First-principles data

GaAl2BaSi in I4mm, No. 107 was studied in PET-MAD-S 1.6 (machine-learned potential), where its Hill shear modulus equals 32.17 GPa, its isotropic Young's modulus in the Voigt–Reuss–Hill (VRH) scheme equals 80.76 GPa, its C11 equals 94.07 GPa, its C12 equals 38.47 GPa, its C13 equals 43.47 GPa and its C33 equals 63.54 GPa.

Within HISS, Pd2Ta in Immm, No. 71 is found to have an electronic DOS in a window of about ±0.2 eV centered on the Fermi energy of 0.431 states/eV per atom and a ⟨v_F⟩ of 5.832 10⁵ m/s.